DFT results

At the HSE06 on r²SCAN geometries level, a Ga atom (neighbours O at 1.84, 1.85, 1.87 and 1.89 Å; nearest metal Ga at 2.93 Å; 4.32 Å from the defect) at an O vacancy (charge +1; the missing O was bonded to 3 Ga; nearest metals Ga at 1.7 Å, Ga at 2.1 Å, Ga at 2.4 Å, Ga at 3.2 Å and Ga at 3.4 Å) in non-crystalline Ga2O3 (remark: a learned potential made the glass; this form is never the stable one in HSE06) shows a s-orbital spin population in the atom's PAW sphere of 0.003 electrons, an on-site p spin magnetisation within the PAW radius of 0.002 electrons and a spin-up minus spin-down d occupation in the atom's PAW sphere of 0.000 electrons.

At the transition-state theory on rev-vdW-DF2//r²SCAN+rVV10 level, bis(cyclopentadienyl)dihydridomolybdenum adsorbed on amorphous Al2O3 with 7.2 OH per nm² (1.11 nm² cell) (remark: not checked against measurements; one patch of a glass that a learned potential made; the slab has a lower form) shows an Arrhenius activation energy Ea,des for desorption of the intact molecule, T = 250 °C of 0.88 eV, a log10 of the molecular desorption rate constant in s⁻¹ at 150 °C of 6.8, a log10 of the molecular desorption rate constant in s⁻¹ at 250 °C of 8.9, a log10 of the molecular desorption rate constant in s⁻¹ at 350 °C of 10.2 and a log10 of the molecular desorption rate constant in s⁻¹ at 450 °C of 11.2.

According to a collision-limit estimate on r²SCAN-D4//PBE0-D3(BJ), the gas-phase reaction BCl2(NHtBu) → BCl2 + NHtBu (remark: not checked against measurements) has a log10 of the upper limit to the high-pressure-limit rate constant (s⁻¹) at 200 °C of -35.4, a log10 of the upper limit to the high-pressure-limit rate constant (s⁻¹) at 300 °C of -25.7 and a log10 of the upper limit to the high-pressure-limit rate constant (s⁻¹) at 400 °C of -18.9.

At the DD-RSH-CAM level, interstitial Mo (Mo_i) in tetragonal TiPbO3 [P4mm] (remark: this charge state isn't settled) shows a closest molybdenum–oxygen distance, charge state +6 of 1.88 Å, a closest molybdenum–oxygen distance, charge state +5 of 1.92 Å, a closest molybdenum–oxygen distance, charge state +4 of 1.96 Å and a closest molybdenum–oxygen distance, charge state +2 of 2.02 Å.

According to r²SCAN+rVV10, a slab model of the orthorhombic Pca21 HfO2 (011) surface (free-standing, 8 cation layers) (polar axis along c, 3 HF adsorbed on each surface per 37 Å² cell) (remark: not checked against measurements; includes the effect of the field from its faces' net charge; rough, as the bare film leaves this phase) has an E_ads per HF on the clean slab (negative if exothermic) of -1.891 eV.

According to DD-PBE0, H_i in low-density a-InGaZnO4 (ρ = 5.53 g/cm³) (averaged across samples) (remark: a learned potential made the glass; not checked against measurements) has a charge transition level ε(+1/-1) below the CBM using the lowest-energy site of each charge state (-1 state restricted to the hydride) of -0.28 eV.

At the B3LYP-D4/C-PCM with no outer waters level, aqueous [CoF3(H2O)3] (octahedral, singlet) shows a highest normal-mode frequency (harmonic) of 3787 cm⁻¹.

According to PBE0-D3(BJ)//ωB97X-D3(BJ), electron-impact polar dissociation of PbCl gas to Cl⁻ + Pb⁺ (remark: not checked against measurements) has a thermochemical reaction threshold ΔE(0 K) of 6.81 eV.

At the RPBE at r²SCAN's lattice level, P at the Ga position (PGa) in GaN (charge state +2, C_3v symmetry) shows an average distance between the defect P atom and 4 neighboring N atoms of 1.701 Å.

According to TASK, N on O's site near the interface of amorphous Al2O3 on amorphous InGaZnO4 (2.5 Å into the amorphous InGaZnO4 from interface 1) (remark: one site in one model; shallow levels aren't counted; includes a wider rearrangement of the stack; its depth differs with its charge) has a stable charge state at the VBM of amorphous InGaZnO4 of 3 e and an equilibrium charge state at EF = EC in a-InGaZnO4 of -1 e.

According to B2GP-PLYP-D3(BJ)//ωB97X-D3(BJ), the gas-phase dissociative electron attachment e⁻ + Al(nPr)Cl2 → Al(nPr)Cl⁻ + Cl (remark: not checked against measurements) has a thermochemical reaction threshold ΔE(0 K) of 3.58 eV.

At the DFT (r2SCAN) level, a Ga atom (bonded to 4 O; 2.08 Å from the defect) at an O vacancy (charge +2; the missing O was bonded to 1 In and 2 Ga; nearest metals Ga at 2.0 Å, Ga at 2.1 Å, In at 2.2 Å, Ga at 3.2 Å and In at 3.2 Å) in amorphous indium-gallium oxide (3:1 In:Ga) (remark: such values missed their lab check; a learned potential made the glass) shows a ⁷¹Ga NMR quadrupolar coupling parameter C_Q of -16.5 MHz and an electric field gradient asymmetry parameter of 0.87.

At the HSE06 (partly with r²SCAN force constants) + T-matrix and Boltzmann transport level, an Au substitutional (AuC) in cubic diamond (C) (1×10^20 uncharged defects per cm³, each with 3 unpaired electrons) (remark: the same calculation in r2SCAN missed its lab check; leaves out scattering by the defect's spin or reorientation; from a small supercell, whose images affect the defect strongly) shows an average phonon-defect scattering rate at 4 THz due to force-constant changes only of 0.21 ns⁻¹, an average phonon-defect scattering rate at 6 THz due to force-constant changes only of 1.1 ns⁻¹, an average phonon-defect scattering rate at 8 THz due to force-constant changes only of 4.2 ns⁻¹, an average phonon-defect scattering rate at 12 THz due to force-constant changes only of 63 ns⁻¹, an average phonon-defect scattering rate at 16 THz due to force-constant changes only of 160 ns⁻¹ and an average phonon-defect scattering rate at 24 THz due to force-constant changes only of 100 ns⁻¹.

According to r²SCAN-D4//PBE0-D3(BJ), the gas-phase reaction InH2(NHtBu) → InH2 + NHtBu (remark: not checked against measurements) has a BDE_298 of 275.2 kJ mol⁻¹.

At the optB88-vdW//rev-vdW-DF2 level, the reaction MoOI2* → MoI2* + O* on Si-terminated tetragonal MoSi2(112) (remark: this method puts whole depositions too far uphill) shows an energy change of the surface reaction, each species adsorbed on its own of -0.60 eV.

According to transition-state theory on ωB97M(2)//PBE0-D3(BJ), the gas-phase reaction GeCl3(StBu) → GeCl3(SH) + Me2C=CH2 (remark: not checked against measurements) has a log10 of the first-order rate coefficient at the high-pressure limit, in s⁻¹, at 200 °C of -6.6, a log10 of the first-order rate coefficient at the high-pressure limit, in s⁻¹, at 300 °C of -3.0 and a log10 of the first-order rate coefficient at the high-pressure limit, in s⁻¹, at 400 °C of -0.5.

At the DFT (r2SCAN) level, GaN (P63mc) with Si on 1.39% of the Ga sites (6.1×10²⁰ cm⁻³) (periodic array of neutral dopants, at the undoped r2SCAN lattice, site symmetry 3m) (remark: not checked against measurements) shows an interatomic distance from Si averaged over its first nearest neighbors (1NN) of 1.779 Å, a shortest Si nearest-neighbor distance of 1.778 Å, a largest first-shell Si–neighbor separation of 1.783 Å, a Si displacement from the substitutional site of 0.00 Å and a mean radius R1 of the replaced atom's first coordination shell in the dopant-free host of 1.948 Å.

At the r²SCAN+rVV10//rev-vdW-DF2 level, Al(ads) on RhAl(110), mixed Al–Rh termination (A = 1.01 nm²) (remark: not checked against measurements; lies above a mixture of thinner and denser layers in rev-vdW-DF2) shows an average formation energy per adsorbate at a coverage of 5.9 nm⁻², relative to bulk Al of -0.38 eV, an average formation energy per adsorbate at a coverage of 7.9 nm⁻², relative to bulk Al of -0.41 eV and an average formation energy per adsorbate at a coverage of 9.9 nm⁻², relative to bulk Al of -0.41 eV.

At the transition-state theory on r²SCAN+rVV10 level, the reaction Ru(tmm)(CO)3 → Ru(tmm)(CO)2* + CO (Ru(tmm)(CO)3 = tricarbonyl(trimethylenemethane)ruthenium) at a full inhibitor layer of aniline (bound by aniline + OH* → C6H6N* + H2O; 3.8 per nm²) on non-crystalline RuO2 skin on Ru(0001) carrying 3.8 OH groups per nm² (native oxide of ruthenium, modelled) (surface cell area 1.57 nm², p = 10 Pa) (remark: not checked against measurements; from a constrained structure, not a true saddle; one patch of a glass that a learned potential made; the final products' energy is unknown; with estimated vibrations) shows a log10 of the net turnover frequency in s⁻¹ at 150 °C, neglecting competing reactions of -38.7, a log10 of the net turnover frequency in s⁻¹ at 250 °C, neglecting competing reactions of -31.5 and a log10 of the net turnover frequency in s⁻¹ at 350 °C, neglecting competing reactions of -26.6.

At the rev-vdW-DF2 level, SiF2(CH3)2* → SiF(CH3)2* + F* on Ru(0001) (remark: not checked against measurements) shows an energy change of the surface reaction, each species adsorbed on its own of 0.33 eV.

At the scalar-relativistic CCSD(T) level, a neutral Mg atom interacting with a neutral Os atom in vacuum (lowest state identified, spin-unrestricted SCF) (remark: unlike r2SCAN's) shows a Nα − Nβ at R = 1.4 Å of 0.00.

According to DFT (r2SCAN), magnesium-doped HfO2, antipolar orthorhombic phase (Pbca), 3.12% of cation sites doped, 1.56% of oxygen sites vacant as compensation (polar-phase (001) in-plane lattice, ε∥ = 0%, this phase in its lowest-energy epitaxial orientation, single quasirandom Hf31MgO63 supercell) (remark: not checked against measurements) has an energy relative to the polar orthorhombic Pca2_1 film of -11.3 meV per formula unit.

At the harmonic transition-state theory on RPBE//rev-vdW-DF2 level, *CHC → *CH + *C on C49-TiSi2(021) (Si-terminated, cell axes a < c < b) shows a log10 of the forward rate constant in s⁻¹ at 200 °C of 5.0, a log10 of the forward rate constant in s⁻¹ at 300 °C of 6.4, a log10 of the forward rate constant in s⁻¹ at 400 °C of 7.4 and a lg(k_rev/s⁻¹) at 300 °C, site-normalised, unit coverages of 0.6.

According to DFT (r2SCAN), an O atom (bonded to 2 In and 1 Ga; 3.37 Å from the defect) at an O vacancy holding one H (charge +1; as H on metal; the missing O was bonded to 2 Ga and 1 Zn; nearest metals Ga at 1.8 Å, Zn at 1.9 Å, Ga at 2.6 Å, Ga at 2.7 Å and Ga at 3.7 Å) in amorphous oxide with a metal composition of In:Ga:Zn = 2:1:1 (remark: not checked against measurements; a learned potential made the glass; without the cell's charged background, about 0.2 eV higher per unit of positive charge; with the core hole its sign may differ) has an initial-state chemical shift of the O 1s binding energy from its mean in the defect-free film of 0.07 eV and an initial-state O 1s core-level binding energy shift relative to the same atom in the defect-free structure of 0.05 eV.

According to hybrid DFT (HSE06), Cd at the Si position (CdSi) in tetragonal ordered Ge0.25Si0.75 [P-4m2] (at the 2g position of the ordered alloy, a site surrounded by 2 Si and 2 Ge atoms at 2.38 Å on average) (remark: a charge may not be stable; may be too deep; this method missed its lab check) has a (-1/-2) double acceptor level above the valence band of 0.74 eV and a (-1/-2) double acceptor level below the conduction band of 0.18 eV.

According to DFT (r2SCAN), interstitial Cl in amorphous In-Zn-O with an In/Zn atomic ratio of 2/1 (charge -1, as a chloride ion, with Cl bonded to Zn at 2.38 Å, Zn at 2.39 Å, In at 2.67 Å) (remark: a learned potential made the glass) has a highest harmonic vibrational frequency of the defect atoms (host fixed) of 239 cm⁻¹ and a QTAIM charge of that Cl atom of -0.67 e.

At the r²SCAN+rVV10 level, the reaction O-H* + benzaldehyde → O-(benzaldehyde·H)* on amorphous SiO2 with 4.1 OH/nm² (supercell area of 1.45 nm²) (remark: not checked against measurements; one patch of a glass that a learned potential made; the slab has a lower form) shows a reaction energy from the separated reactants to the adsorbed products, with the surface annealed of -0.96 eV.

According to ωB97X-D3(BJ), the gas-phase reaction Hf(MeCp)2(CH3)2 + Si(NH2)4 → Hf(MeCp)2(CH3)(NH2) + Si(CH3)(NH2)3 (second reactant: a molecular model of an amino group; surface modeled: silicon nitride) (remark: another of the model's groups binds in the highest saddle, which may lie too low) has an activation entropy ΔS‡ at 298 K and 1 bar for the singlet pathway from isolated reactants of -217.4 J/(mol K) and a ΔZPVE from the separated reactants to the singlet TS of 18.0 kJ mol⁻¹.

According to DD-RSH-CAM, S on Ge's site in zinc-blende GeSi [F-43m] has a zero-phonon line energy E_ZPL for capture of a hole by the defect with charge 0 of 0.64 eV, a reorganization energy for hole capture by the q = 0 defect of 0.08 eV, a PL peak position for radiative hole capture by the 0 charge state of 0.57 eV and an emission linewidth at 300 K for hole capture by the 0 charge state of 0.15 eV.

At the PBEsol ΔSCF on r²SCAN geometries level, C on O's site next to Si on Zr's site in monoclinic ZrO2 [P21/c] (charge -2, on the O site with 4 Zr at 2.15 to 2.27 Å, atom: C with 1 Si at 1.81 Å and 3 Zr at 2.24 to 2.25 Å, part of the defect) (remark: such values missed their lab check; less sure, as charge may have moved towards the hole) shows a C 1s core-level shift with respect to the carbon interstitial in the +4 charge state of -10.64 eV.

At the CCSD(T)//ωB97X-D3(BJ) level, the gas-phase dissociative ionization e⁻ + MeOH → CH2OH⁺ + H + 2 e⁻ (parent molecule: methanol) shows a thermochemical reaction threshold ΔE(0 K) of 11.58 eV.

At the r²SCAN + a Boltzmann size-effect model level, D022 NbAl3 ((001)-oriented D0_22 single crystal, current in the (001) plane at 90° to [100], completely diffuse boundary scattering at the surfaces) (remark: not checked against measurements; its bulk resistivity comes from a calculation that missed its lab check) shows an electrical resistivity as a 5 nm thin film at 295 K of 70.2 μΩ cm, an electrical resistivity as a 10 nm thin film at 295 K of 49.8 μΩ cm and an electrical resistivity as a 20 nm thin film at 295 K of 38.4 μΩ cm.